Calculated properties

Within r2SCAN meta-GGA, trigonal Ca₉O₂F₁₄ [#147] is found to have a mean electron effective mass of 0.63 m_e.